Relaxed structures from a DFT study of In on Ga's site at the perfect screw dislocation in GaP (F-43m)

They can include metastable forms and reference structures, such as a clean host or a free molecule. Learned potentials proposed many of the starting structures, and made any amorphous part.

The defect in the dipole's cell (Ga287InP288, charge +2), relaxed in r2SCAN:
576
Lattice="20.4179 -18.8984 1.9269 19.8643 18.8984 -1.9277 0 0 15.4207" pbc="T T T"
Ga 28.945 9.847 -0.952
P 13.311 8.979 -0.707
P 26.702 9.114 -0.74
Ga 13.304 6.618 -0.638
Ga 15.533 9.784 -0.567
Ga 24.45 13.038 -0.58
P 17.793 5.889 -0.478
P 24.475 5.961 -0.548
Ga 20.01 6.702 -0.467
P 20.006 9.06 -0.507
Ga 22.228 9.87 -0.55
P 15.532 12.147 -0.533
P 22.224 12.23 -0.49
Ga 17.753 12.956 -0.452
Ga 17.817 3.533 -0.336
P 17.732 15.316 -0.311
Ga 19.946 16.137 -0.286
P 13.639 -0.487 0.049
Ga 15.787 0.366 -0.035
Ga 39.163 0.388 0.022
P 19.876 18.492 -0.033
Ga 5.569 0.458 0.097
P 24.717 -3.511 0.404
Ga 13.576 -2.842 0.371
P 5.477 2.803 0.371
Ga 34.615 3.486 0.383
Ga 26.955 -2.747 0.512
P 32.37 2.657 0.514
Ga 7.702 3.549 0.613
Ga 11.351 -6.049 0.737
P 11.395 -3.733 0.661
P 7.702 5.92 0.719
P 29.22 -6.683 0.833
Ga 30.087 6.693 0.838
P 30.083 9.05 0.925
Ga 9.933 6.66 1.038
P 9.939 9.029 0.962
P 9.09 -6.696 1.065
P 27.827 6.002 1.129
Ga 31.438 -5.913 1.161
P 31.41 -3.498 1.248
Ga 27.761 3.674 1.173
Ga 12.178 9.773 1.172
Ga 25.583 9.895 1.229
P 12.237 2.675 1.3
P 14.438 5.853 1.331
P 25.589 12.256 1.303
Ga 6.769 -2.662 1.449
Ga 16.66 6.656 1.427
Ga 23.351 6.739 1.39
P 16.656 9.018 1.377
P 23.356 9.096 1.363
Ga 18.878 9.826 1.421
Ga 14.405 12.929 1.379
P 4.556 -3.498 1.516
Ga 33.665 -2.808 1.527
P 10.304 -0.555 1.505
P 25.591 2.823 1.517
Ga 14.45 3.491 1.475
P 21.135 5.924 1.47
P 18.87 12.186 1.469
Ga 21.091 12.997 1.461
P 18.942 2.742 1.627
Ga 21.148 3.567 1.607
P 21.061 15.353 1.613
P 33.51 -0.452 1.831
P 23.41 -0.383 1.92
Ga 2.204 0.421 1.923
Ga 12.441 0.351 1.85
Ga 19.017 0.39 1.907
Ga 35.778 0.364 1.926
Ga 25.564 0.488 1.852
P 16.818 -0.435 1.956
P 6.69 -0.326 2.004
P 19.23 -16.155 2.193
Ga 21.447 -15.337 2.213
P 21.336 -3.548 2.217
Ga 16.884 -2.791 2.196
P 21.418 -12.979 2.349
P 14.672 -3.605 2.317
Ga 23.547 -2.739 2.265
P 35.731 2.71 2.273
Ga 4.365 3.581 2.311
Ga 16.949 -12.243 2.384
Ga 23.642 -12.179 2.427
P 16.935 -9.882 2.44
Ga 19.161 -9.077 2.398
P 19.147 -6.716 2.354
Ga 14.684 -5.962 2.442
Ga 21.367 -5.911 2.366
P 14.716 -13.048 2.47
P 23.636 -9.814 2.46
P 25.862 -6.65 2.533
Ga 10.197 -2.801 2.499
Ga 12.462 -9.103 2.641
Ga 25.862 -9.018 2.595
P 28.121 -3.499 2.586
P 8.826 2.881 2.627
Ga 31.292 3.534 2.581
P 12.461 -6.751 2.662
Ga 28.104 -5.895 2.716
P 31.24 5.89 2.697
Ga 8.746 0.561 2.899
Ga 28.951 9.857 2.905
P 28.995 3.041 3.044
P 11.079 5.864 3.03
P 32.6 -6.762 3.082
Ga 7.964 -5.859 3.053
Ga 11.078 3.492 3.126
Ga 26.698 6.747 3.114
P 13.299 9.01 3.148
P 26.711 9.102 3.123
P 7.988 -3.486 3.217
Ga 13.306 6.642 3.218
Ga 30.342 -2.88 3.281
P 24.477 5.96 3.313
P 20.002 9.053 3.347
Ga 15.528 9.795 3.286
Ga 22.224 9.864 3.306
P 15.523 12.159 3.318
Ga 24.446 13.03 3.27
P 34.811 -3.604 3.432
P 17.785 5.878 3.377
Ga 20.003 6.694 3.389
P 22.222 12.223 3.363
Ga 17.746 12.964 3.402
Ga 3.411 -2.724 3.5
P 15.586 2.7 3.461
Ga 17.804 3.518 3.52
Ga 24.468 3.611 3.455
P 17.72 15.326 3.544
Ga 37.03 -2.791 3.554
P 22.272 2.778 3.555
Ga 19.936 16.144 3.571
P 3.27 -0.379 3.831
P 36.968 -0.433 3.791
Ga 15.626 0.355 3.825
Ga 22.321 0.426 3.828
Ga 39.179 0.389 3.84
In 28.679 0.74 3.769
P 19.854 18.498 3.832
P 13.382 -0.461 3.923
P 26.556 -0.453 3.863
P 20.14 -0.408 3.854
Ga 5.451 0.425 3.916
Ga 32.639 0.382 3.925
P 22.567 -16.124 4.119
Ga 18.099 -15.378 4.148
P 18.006 -3.582 4.137
Ga 20.214 -2.764 4.116
Ga 13.524 -2.81 4.224
P 5.489 2.794 4.228
P 18.067 -13.019 4.293
Ga 20.293 -12.211 4.284
P 20.278 -9.851 4.329
P 22.484 -6.692 4.32
Ga 18.031 -5.94 4.276
P 24.66 -3.543 4.265
Ga 34.62 3.508 4.265
P 24.76 -12.959 4.361
Ga 13.613 -12.248 4.443
Ga 15.822 -9.102 4.384
Ga 22.503 -9.054 4.372
P 15.812 -6.745 4.355
Ga 24.706 -5.905 4.419
Ga 26.88 -2.788 4.39
P 30.578 -0.66 4.436
P 32.392 2.693 4.427
Ga 26.985 -12.179 4.536
P 13.597 -9.899 4.52
P 26.983 -9.82 4.545
P 11.279 -3.51 4.497
Ga 7.692 3.665 4.509
Ga 11.3 -5.902 4.586
P 7.685 5.996 4.588
P 29.231 -6.72 4.697
Ga 30.089 6.684 4.698
Ga 29.221 -9.084 4.769
P 9.943 9.035 4.823
P 30.082 9.044 4.778
P 9.081 -6.676 4.926
Ga 9.938 6.67 4.893
Ga 31.498 -6.094 5.019
P 27.837 5.976 5.02
P 31.549 -3.772 5.116
Ga 27.794 3.641 5.142
Ga 12.182 9.766 5.064
Ga 25.574 9.893 5.08
P 12.225 2.627 5.185
P 14.431 5.836 5.183
Ga 23.346 6.736 5.25
P 16.653 9.014 5.226
P 23.35 9.092 5.218
P 25.574 12.248 5.159
Ga 6.787 -2.699 5.277
Ga 14.443 3.466 5.338
P 21.131 5.922 5.324
Ga 16.654 6.649 5.281
Ga 18.876 9.825 5.274
P 18.872 12.188 5.319
Ga 14.412 12.917 5.25
Ga 21.095 13.001 5.313
P 4.562 -3.512 5.364
Ga 33.732 -2.848 5.386
P 25.595 2.802 5.38
Ga 8.718 0.518 5.515
P 18.939 2.741 5.479
Ga 21.145 3.565 5.465
P 21.07 15.361 5.461
P 33.815 -0.486 5.716
Ga 19.007 0.387 5.733
P 6.58 -0.375 5.792
P 16.816 -0.443 5.752
P 23.393 -0.384 5.812
Ga 2.199 0.421 5.807
Ga 35.966 0.37 5.79
Ga 25.559 0.456 5.769
Ga 12.352 0.315 5.919
P 19.228 -16.158 6.042
Ga 16.874 -2.796 6.037
Ga 21.445 -15.344 6.063
P 14.665 -3.613 6.141
P 21.327 -3.551 6.083
Ga 23.534 -2.736 6.138
P 35.767 2.709 6.128
P 21.418 -12.985 6.202
Ga 16.952 -12.236 6.245
P 19.144 -6.715 6.216
Ga 21.364 -5.912 6.227
Ga 4.362 3.581 6.15
P 14.723 -13.034 6.341
Ga 23.641 -12.184 6.283
P 16.936 -9.877 6.302
P 23.629 -9.824 6.314
Ga 19.16 -9.076 6.258
Ga 14.681 -5.97 6.284
Ga 25.858 -9.045 6.446
P 25.848 -6.681 6.381
P 28.091 -3.555 6.41
P 8.822 2.755 6.417
Ga 12.459 -9.107 6.465
P 12.453 -6.751 6.458
Ga 31.193 3.505 6.48
Ga 28.082 -5.924 6.561
Ga 10.197 -2.896 6.566
P 31.211 5.869 6.565
P 30.505 -0.653 6.685
Ga 28.944 9.845 6.761
Ga 7.944 -5.873 6.92
Ga 30.353 -2.981 6.946
P 10.291 -0.573 6.911
P 11.066 5.857 6.882
P 32.605 -6.775 7.005
P 28.968 2.732 6.976
Ga 11.039 3.491 6.957
Ga 26.684 6.769 6.968
P 13.312 8.973 7.007
P 26.701 9.113 6.973
P 7.948 -3.513 7.103
Ga 13.305 6.614 7.073
Ga 15.534 9.78 7.144
Ga 24.448 13.041 7.128
P 17.791 5.889 7.232
P 24.472 5.952 7.166
Ga 20.008 6.702 7.244
P 20.003 9.061 7.202
Ga 22.226 9.872 7.161
P 15.535 12.143 7.178
P 22.222 12.232 7.22
P 34.821 -3.619 7.321
Ga 3.422 -2.713 7.349
P 15.611 2.707 7.322
Ga 24.473 3.598 7.315
Ga 17.755 12.955 7.259
Ga 37.034 -2.796 7.426
P 22.266 2.778 7.412
Ga 17.816 3.532 7.376
P 17.736 15.315 7.401
Ga 19.949 16.138 7.425
Ga 32.556 0.315 7.575
P 3.349 -0.366 7.691
P 20.091 -0.407 7.716
P 26.71 -0.388 7.695
P 36.989 -0.442 7.708
Ga 15.788 0.365 7.677
Ga 22.279 0.425 7.695
Ga 39.181 0.39 7.729
P 19.88 18.492 7.682
P 13.64 -0.487 7.76
Ga 5.568 0.457 7.807
Ga 28.855 0.502 7.944
P 22.562 -16.122 7.976
Ga 18.116 -15.365 8.006
P 17.984 -3.578 7.993
Ga 20.193 -2.762 7.972
P 18.079 -13.011 8.148
Ga 20.302 -12.206 8.138
Ga 18.017 -5.939 8.133
P 24.691 -3.528 8.113
Ga 13.576 -2.842 8.082
P 5.477 2.803 8.082
Ga 34.603 3.48 8.104
P 24.762 -12.957 8.219
P 20.285 -9.847 8.184
Ga 15.807 -9.102 8.242
Ga 22.509 -9.047 8.228
P 15.795 -6.741 8.213
P 22.496 -6.685 8.175
Ga 26.909 -2.721 8.214
Ga 13.586 -12.248 8.306
Ga 24.72 -5.891 8.269
P 32.376 2.632 8.251
Ga 7.702 3.547 8.323
Ga 26.982 -12.16 8.421
P 13.573 -9.884 8.377
P 26.985 -9.804 8.415
Ga 11.351 -6.05 8.448
P 11.395 -3.734 8.372
P 7.702 5.918 8.43
P 29.227 -6.7 8.55
Ga 29.228 -9.072 8.629
Ga 30.08 6.694 8.552
P 30.083 9.052 8.638
P 9.941 9.024 8.676
P 9.089 -6.697 8.775
P 27.828 5.996 8.846
Ga 9.934 6.657 8.75
Ga 31.455 -5.96 8.886
Ga 27.821 3.664 8.903
Ga 12.182 9.759 8.892
Ga 25.579 9.904 8.936
P 31.452 -3.571 8.982
P 12.236 2.675 9.011
P 14.438 5.852 9.044
P 25.587 12.263 9.011
Ga 16.659 6.656 9.138
Ga 23.348 6.741 9.099
P 16.655 9.017 9.089
P 23.354 9.098 9.071
Ga 18.877 9.826 9.132
Ga 14.411 12.919 9.094
P 4.554 -3.496 9.225
Ga 33.69 -2.829 9.24
Ga 6.768 -2.662 9.159
P 10.303 -0.554 9.214
P 25.623 2.798 9.224
Ga 14.45 3.49 9.187
P 21.132 5.926 9.18
P 18.87 12.186 9.181
Ga 21.091 12.998 9.173
P 18.94 2.743 9.34
Ga 21.146 3.568 9.32
P 21.06 15.354 9.326
P 33.587 -0.472 9.537
P 23.41 -0.381 9.645
Ga 2.207 0.422 9.635
Ga 12.44 0.351 9.561
Ga 19.008 0.391 9.632
Ga 25.587 0.434 9.568
Ga 35.821 0.362 9.633
P 16.812 -0.436 9.674
P 6.688 -0.325 9.714
P 19.235 -16.154 9.902
Ga 21.45 -15.335 9.923
P 21.33 -3.55 9.928
Ga 16.882 -2.792 9.911
P 14.671 -3.605 10.03
Ga 23.538 -2.732 9.974
P 35.746 2.709 9.98
Ga 4.367 3.583 10.021
P 21.42 -12.977 10.059
Ga 16.946 -12.245 10.097
Ga 23.643 -12.177 10.137
Ga 19.159 -9.078 10.109
P 19.145 -6.717 10.066
Ga 21.365 -5.91 10.076
P 14.715 -13.054 10.185
P 16.933 -9.884 10.152
P 23.637 -9.813 10.17
P 25.863 -6.649 10.237
Ga 14.683 -5.963 10.154
Ga 10.197 -2.8 10.208
Ga 25.862 -9.015 10.304
P 28.127 -3.496 10.26
P 8.826 2.881 10.338
Ga 31.232 3.516 10.294
Ga 12.46 -9.104 10.353
P 12.46 -6.751 10.373
Ga 28.101 -5.881 10.415
P 31.228 5.878 10.408
Ga 28.891 0.573 10.54
Ga 8.745 0.56 10.609
Ga 28.949 9.866 10.612
P 11.079 5.864 10.743
P 32.609 -6.781 10.81
Ga 7.963 -5.856 10.762
P 28.974 2.895 10.783
Ga 11.078 3.491 10.838
Ga 26.694 6.768 10.809
P 26.708 9.118 10.828
P 7.988 -3.483 10.927
Ga 30.35 -2.85 10.94
Ga 13.307 6.64 10.933
P 13.301 9.007 10.868
P 24.479 5.961 11.015
Ga 15.53 9.793 11.001
Ga 22.224 9.866 11.015
P 15.524 12.156 11.037
Ga 24.446 13.033 10.981
Ga 24.481 3.607 11.128
P 17.784 5.879 11.089
Ga 20.002 6.696 11.099
P 20.002 9.055 11.058
P 22.222 12.224 11.074
Ga 17.747 12.963 11.117
P 34.822 -3.616 11.151
Ga 3.41 -2.722 11.212
P 15.585 2.7 11.173
Ga 17.802 3.52 11.231
Ga 37.036 -2.795 11.269
P 22.279 2.782 11.263
P 17.719 15.324 11.261
Ga 19.935 16.143 11.286
P 3.269 -0.378 11.544
P 36.977 -0.437 11.512
P 26.851 -0.322 11.49
Ga 15.621 0.356 11.54
Ga 22.335 0.431 11.541
P 13.379 -0.46 11.635
P 20.15 -0.405 11.574
Ga 5.45 0.426 11.628
Ga 32.645 0.363 11.573
Ga 39.184 0.389 11.558
P 19.851 18.498 11.551
P 22.569 -16.123 11.829
Ga 20.219 -2.761 11.829
P 30.512 -0.574 11.834
Ga 18.107 -15.374 11.858
P 18.01 -3.58 11.85
Ga 13.524 -2.809 11.936
P 5.489 2.796 11.939
P 18.073 -13.014 12.003
Ga 20.298 -12.205 11.994
P 20.285 -9.843 12.039
P 22.5 -6.675 12.027
Ga 18.032 -5.939 11.988
P 24.696 -3.504 11.957
Ga 26.904 -2.674 12.026
Ga 34.629 3.51 11.964
P 24.762 -12.956 12.071
Ga 15.82 -9.103 12.095
Ga 22.511 -9.04 12.081
P 15.813 -6.746 12.066
Ga 24.725 -5.874 12.12
P 32.408 2.686 12.106
Ga 13.602 -12.257 12.153
Ga 26.986 -12.176 12.246
P 13.595 -9.904 12.231
P 11.278 -3.507 12.207
Ga 7.692 3.667 12.22
P 26.985 -9.816 12.255
Ga 11.301 -5.899 12.296
P 7.686 5.998 12.298
P 29.229 -6.711 12.399
Ga 30.084 6.699 12.39
Ga 29.221 -9.077 12.477
P 9.941 9.042 12.532
P 30.083 9.055 12.484
P 9.081 -6.669 12.635
Ga 9.938 6.675 12.603
Ga 31.49 -6.073 12.724
Ga 27.797 3.662 12.719
P 27.834 5.996 12.701
P 31.535 -3.746 12.799
Ga 12.178 9.78 12.775
Ga 25.574 9.898 12.789
P 12.224 2.628 12.896
P 14.432 5.835 12.897
P 16.655 9.014 12.94
P 23.352 9.093 12.927
P 25.575 12.251 12.87
Ga 6.788 -2.698 12.987
P 21.132 5.925 13.033
Ga 16.655 6.65 12.993
Ga 23.348 6.736 12.95
Ga 18.878 9.825 12.986
P 18.874 12.187 13.032
Ga 14.406 12.924 12.962
Ga 21.097 13 13.025
P 4.562 -3.51 13.075
Ga 33.721 -2.855 13.091
P 25.611 2.833 13.072
Ga 14.443 3.467 13.051
Ga 8.718 0.519 13.225
P 18.94 2.743 13.188
Ga 21.146 3.569 13.165
P 21.071 15.36 13.173
Ga 25.666 0.488 13.35
P 33.784 -0.489 13.405
Ga 19.008 0.389 13.443
P 6.58 -0.374 13.502
P 16.817 -0.441 13.463
P 23.484 -0.368 13.497
Ga 2.197 0.422 13.522
Ga 35.946 0.367 13.499
Ga 12.349 0.316 13.63
Ga 16.877 -2.794 13.748
P 19.233 -16.156 13.753
Ga 21.449 -15.341 13.774
P 21.353 -3.537 13.792
Ga 23.568 -2.724 13.834
P 35.768 2.709 13.832
P 21.421 -12.982 13.912
P 19.155 -6.707 13.926
Ga 21.378 -5.901 13.935
P 14.668 -3.61 13.852
Ga 4.363 3.582 13.861
P 14.727 -13.032 14.047
Ga 16.956 -12.231 13.953
Ga 23.644 -12.179 13.992
P 16.941 -9.872 14.011
P 23.633 -9.817 14.024
Ga 19.166 -9.069 13.967
Ga 14.683 -5.967 13.993
P 25.851 -6.669 14.086
P 28.078 -3.533 14.079
P 30.469 -0.593 14.093
P 8.822 2.757 14.127
Ga 31.254 3.536 14.122
Ga 12.46 -9.102 14.171
Ga 25.861 -9.035 14.154
P 12.455 -6.747 14.167
Ga 28.082 -5.907 14.258
Ga 10.197 -2.894 14.277
P 31.215 5.89 14.258
Ga 7.944 -5.871 14.631
Ga 30.312 -2.923 14.588
P 10.289 -0.571 14.623
P 28.96 2.906 14.623
P 11.066 5.86 14.591
P 32.595 -6.755 14.714
Ga 28.651 0.652 14.743
Ga 11.038 3.493 14.667
Ga 26.688 6.771 14.659
P 7.948 -3.511 14.814
P 34.806 -3.611 15.035
P 15.612 2.707 15.033
Ga 24.465 3.609 14.994
Ga 37.022 -2.795 15.139
Ga 3.424 -2.714 15.061
P 22.267 2.781 15.114
Ga 32.524 0.353 15.241
P 3.351 -0.366 15.403
P 20.118 -0.402 15.412
P 26.749 -0.382 15.441
P 36.961 -0.441 15.424
Ga 22.316 0.429 15.372
P 22.562 -16.121 15.688
Ga 18.119 -15.365 15.714
P 17.995 -3.574 15.701
Ga 20.206 -2.758 15.677
Ga 20.304 -12.203 15.848
Ga 18.023 -5.934 15.841
P 18.081 -13.009 15.857
P 24.763 -12.955 15.929
P 20.29 -9.842 15.893
Ga 22.514 -9.041 15.938
P 15.8 -6.736 15.922
P 22.506 -6.676 15.885
Ga 13.595 -12.236 16.008
Ga 15.812 -9.096 15.951
Ga 24.732 -5.883 15.979
Ga 26.983 -12.156 16.13
P 13.577 -9.875 16.084
P 26.986 -9.798 16.123
Ga 29.227 -9.061 16.337
